DFT results

formula  space group  method  result
hexagonal Y5Mg4  P63/mcm  r2SCAN  d_NN(Y–Mg) 3.16 Å; Mg–Mg nearest-neighbor distance 3.36 Å; Y–Y nearest-neighbor distance 3.36 Å
Li3WF7  R3m  r2SCAN+U  net magnetization 0.2 μB/atom